formula & space group & functional & cohesive energy [eV atom⁻¹] & measured \\
\hline
CuF & F-43m & r²SCAN+rVV10 & 3.43 & - \\
Fe3Al & Fm-3m & r²SCAN+rVV10 & 4.77 & - \\
P-phase NaNbO3 & Pbcm & DFT (r2SCAN) & 5.95 & - \\
honeycomb sodium iridate & - & DFT (r2SCAN) & 4.34 & - \\
rock-salt BaS & Fm-3m & r²SCAN+rVV10 & 5.10 & cohesive energy = 918 kJ/mol (heats of formation) \\
BiBa$_{6}$B$_{3}$S$_{12}$ & P2$_{1}$/c & DFT (r2SCAN) & 4.76 & - \\
BaPdI$_{4}$O$_{12}$ & P1 & r²SCAN+rVV10 & 3.38 & - \\
hypodiboric acid (H$_{4}$B$_{2}$O$_{4}$) & P2$_{1}$/c & DFT (r2SCAN) & 4.73 & - \\
lithia (Li$_{2}$O) & Fm$\bar{3}$m & DFT (r2SCAN) & 3.97 & cohesive energy = 4.16 eV per atom \\